Calculated properties

| Crystal | Space group | Case | experimental value | Functional | Remark | ε(0) |
|---|---|---|---|---|---|---|
| MgSiO3 post-perovskite | Cmcm, no. 63 | +2% uniaxial strain along [010] | unstrained MgSiO3 (phase not stated): static permittivity 6 (ceramic, at 1 MHz) | r2SCAN+D4 | - | 14.6 |
| MgCd4ZnS6 | P3m1, no. 156 | - | - | GGA-PBEsol | - | 9.0 |
| InGaAl3N5 | Imm2, no. 44 | - | - | GGA-PBEsol | - | 9.9 |
| Sr2HfPtO6 | C2/m, no. 12 | -1.5% biaxial strain in the (001) plane | - | GGA-PBEsol | - | 17.8 |
| wurtzite BeO | - | -2% biaxial strain in the (10-10) plane | unstrained BeO (P63mc): static permittivity 7 (ceramic, at 10 MHz) | r²SCAN | - | 6.7 |
| Li2CdSiSe3Te | Cm | - | - | GGA-PBEsol | - | 9.2 |
| KNaTiF6 | P312, no. 149 | +1% biaxial strain in the (10-10) plane | - | GGA-PBEsol | - | 5.9 |
| In3AlP4 | I-42m, no. 121 | -0.8% biaxial strain in the (100) plane | - | r²SCAN | - | 11.7 |
| SrSnHgO2Cl2 | Cm, no. 8 | - | - | r²SCAN | - | 13.3 |
| Lu2NbBiO8 | C2, no. 5 | - | - | GGA-PBEsol | - | 28.0 |
| RbTlS | P3m1, no. 156 | - | - | r2SCAN+D3(BJ) | - | 9.3 |
| Y2ScInN4 | Cmmm, no. 65 | at 2 GPa | - | r²SCAN | doubtful | 80.0 |